Calculated properties

gas-phase Ti(SH)₄ fragmentation yielding Ti(SH)₃ and SH was studied in r2SCAN-D4//ωB97X-D3(BJ) (remark: not checked against measurements), where its energy required to break the bond at T = 0 K equals 3.25 eV.

Within r2SCAN on HSE06 geometries, substitutional zinc on the aluminum site in sapphire (aluminum oxide) (charge 0, spin 1/2, about C1 symmetry, nucleus: O with 3 Al at 1.85 to 1.96 Å and 1 Zn at 1.92 Å, 3.94 Å from the atom with the most spin) (remark: in a test radical the isotropic part was over 25% off the all-electron value) is found to have an a_iso(¹⁷O) of -34.6 MHz and a uniaxial hyperfine constant b of the oxygen-17 nucleus (A∥ = a + 2b) of -29.2 MHz.

t-phase HfO₂ (space group P42/nmc) (clamped to the polar phase's (101) plane at -1% biaxial strain, in its own lowest orientation) was studied in r2SCAN+rVV10 (remark: this method missed its lab check), where its total energy relative to the ferroelectric orthorhombic (Pca2_1) film equals 85.2 meV per formula unit.

Within PBE0-D3(BJ)//ωB97X-D3(BJ), the splitting of a free AlHFCl molecule into neutral AlHCl and F fragments (remark: not checked against measurements) is found to have an energy required to break the bond at T = 0 K of 6.45 eV.

Within DFT-r2SCAN, vacancy-mediated tin diffusion on the nitrogen sublattice in AlTiN₂ (I4₁/amd) (an ordered alloy) is found to have a tin Bader net charge in the minimum-energy state of -1.93 e, a magnetic moment of Sn in the lowest-energy state of 0.0 μB, a ground-state relaxation volume of 24.7 Å^3, a nearest tin-aluminum separation in the lowest-energy state of 2.27 Å, a nearest tin-titanium separation in the lowest-energy state of 2.39 Å and a nearest tin-nitrogen separation in the lowest-energy state of 2.85 Å.

CH3NCH2 adsorbed on Si-terminated ZrSi2(021) (axes c < a < b) was studied in optB88-vdW//rev-vdW-DF2 (remark: the same calculation in rev-vdW-DF2 missed its lab check on binding energies), where its ΔG_ads (harmonic approximation, 200 °C, 10 Pa) equals -0.37 eV, its ΔG_ads (harmonic approximation, 300 °C, 10 Pa) equals -0.09 eV and its ΔG_ads (harmonic approximation, 400 °C, 10 Pa) equals 0.19 eV.

Within scalar-relativistic MP2, an isolated pair of neutral Mn and Se atoms (lowest electronic state found, relative to the separate atoms) (remark: not checked against measurements; less sure, as one determinant describes the pair poorly) is found to have a pair potential V(r) at r = 1.1 Å of 65.54 eV.

Within r2SCAN+rVV10 with PBEsol's Born charges and ε∞, rutile-structured TiO₂ with Al-for-Ti and F-for-O substitutions (1 and 1, respectively, per 8-f.u. supercell) (lowest arrangement found, (101) film clamped to the lattice of MoO2, space group P1, the ideal rutile cell's axes, single domain at 0 K and fixed strain) (remark: this method missed its lab check; functionals disagree on how polar it is; for one orientation of the dopants; the cell is polar, so this may be a frozen ferroelectric's response; undoped rutile TiO2 comes out much too soft) is found to have an average static dielectric constant of 155, a through-thickness static relative permittivity of 114, an εs along a of 103, a static permittivity εb of 175 and a static dielectric tensor component εcc of 187.